Calculated properties

We ran PET-OMat-S (machine-learned potential) on neutral antisite Se on the Te sublattice (site 3 of 3) in Cd6SSe2Te3 (P3m1, No. 156) (36-atom simulation cell, with respect to the elemental phases) and found that its E_form is -0.38 eV.

When Ga substituting for Zn in PdZnAl4 intermetallic (I422, No. 97) (substituted fraction x = 1/4) is calculated with GGA-PBE, the a is 6.224 Å, the cell length c is 5.069 Å, the average bond length at the dopant site (10 nearest neighbors) is 2.676 Å and the volumetric strain based on volume per atom is 0.526 %.

We ran SCAN on a two-dimensional structure of GeSb2Te4 (R3m, No. 160) (1 ML) (remark: doubtful: it includes the strain energy of another functional's geometry) and found that its ΔEf is -0.06 eV per atom.

When HfZrO2STe (P21, No. 4) is calculated with LDA, the avg. distance from Zr to its 3 NNs is 2.117 Å and the avg. distance from Hf to its 3 NNs is 2.077 Å.